Simulation summary

Formula  Symmetry  Theory  Result
Cr3MnNa3S8  #166  r2SCAN  bandgap pressure coefficient αP -11.3 meV/GPa; calculated ∂Eg/∂(ln V) 0.61 eV; calculated dE_g^dir/d ln V 1.50 eV; volume dependence of the magnetic moment, ∂ln m/∂ln V 0.31; B 53.9 GPa
Ga2Co5Ti  #139  r2SCAN  plasma frequency ωp 4.24 eV; RMS Fermi velocity 4.79 ×10⁵ m/s; product of resistivity and mean free path 15.6 ×10⁻¹⁶ Ω m²; lowest Drude plasma frequency 2.77 eV; maximum Drude plasma frequency 4.81 eV; best-axis ρλ 12.4 ×10⁻¹⁶ Ω m²
CrCu6O8  #225  r2SCAN+U  largest on-site spin moment (sphere-integrated) 2.11 Bohr magnetons
YbNiGa  Pnma  r2SCAN  interband ε2 at 3 eV 10; interband ε2 at 5 eV 5.0
RbOCN  #46  r2SCAN  EFG tensor eigenvalue Vzz for O 11.3 ×10²¹ V/m²; electric field gradient asymmetry η at the oxygen nucleus 0.02; O NQCC (absolute value) 6.99 MHz; position of the highest-frequency peak in the oxygen NQR spectrum 2.10 MHz; EFG tensor eigenvalue Vzz for N -1.35 ×10²¹ V/m²; electric field gradient asymmetry η at the nitrogen nucleus 0.36
W3V2Nb  #12  r2SCAN  mean atomic volume 15.3 Å³/atom
Fe2TlLiI8  #12  r2SCAN+U+rVV10  hull distance 85 meV/atom; ρ 4.69 g cm⁻³; DFT+SOC formation energy -0.463 eV per atom
TiCuGeSi  P4/nmm  r2SCAN  ΔEf -0.37 eV per atom